Simulation summary

crystal & space group & case & theory & calculated band gap Eg [eV] \\
\hline
B7As3Sb4 & R3 & (0001) plane strained biaxially by -3.6% & mTASK & 0.9 \\